DFT results

Q: What does r2SCAN+rVV10 give for a Ga atom (bonded to 3 C, and to O of the surface) of intact adsorbed GaEt3 on hydroxylated alpha-phase Al2O3 (0001) with 15.3 × 10¹⁴ bridging OH groups per cm² (coverage = 0.73/nm2)?
A: The interatomic distance between bonded Ga and C atoms is 2.01 Å, the adsorbate–substrate bond distance d(Ga–O) is 2.13 Å and the z − z(top heavy atom of the adsorbate-free surface) is 2.3 Å.

Q: What does r2SCAN+rVV10 give for a Ga atom (in C2H6Ga; bonded to 2 C, and to 2 Ni of the surface) of reacted GaMe3 (split into C2H6Ga (on Ni) and CH3 (on Al and Ni)) on clean (110)-oriented NiAl surface (coverage = 1.08/nm2) (remark: other products may be lower)?
A: The interatomic distance between bonded Ga and C atoms is 2.00 Å, the shortest Ga–Ni_surf bond distance is 2.51 Å, the max. Ga-Ni bond length (adsorbate-substrate) is 2.54 Å and the z − z(top heavy atom of the adsorbate-free surface) is 2.0 Å.

Q: What does r2SCAN+rVV10 give for a Ga atom (in C4H10Ga; bonded to 2 C, and to 2 Si and 2 Ti of the surface) of reacted GaEt3 (split into C4H10Ga (on Si and Ti) and C2H5 (on Si and Ti)) on clean C54-TiSi2(001) (coverage = 0.64/nm2) (remark: the thin slab distorts; the surface is metastable, as it has a lower form; other products may be lower)?
A: The interatomic distance between bonded Ga and C atoms is 2.02 Å, the shortest Ga–Si_surf bond distance is 2.42 Å, the max. Ga-Si bond length (adsorbate-substrate) is 2.44 Å, the shortest Ga–Ti_surf bond distance is 2.77 Å, the max. Ga-Ti bond length (adsorbate-substrate) is 2.89 Å and the z − z(top heavy atom of the adsorbate-free surface) is 1.6 Å.

Task: estimate the r2SCAN+rVV10 result for a Ga atom (in CH3Ga; bonded to C, and to 3 Ru of the surface) of reacted GaMe3 (split into CH3Ga (on Ru) and 2 × CH3 (on Ru)) on (2×2)-O_hcp/Ru(0001) at θ_O = 0.25 (coverage = 0.99/nm2) (remark: other products may be lower).
Answer: interatomic distance between bonded Ga and C atoms 1.94 Å, shortest Ga–Ru_surf bond distance 2.51 Å, max. Ga-Ru bond length (adsorbate-substrate) 2.55 Å and z − z(top heavy atom of the adsorbate-free surface) 0.9 Å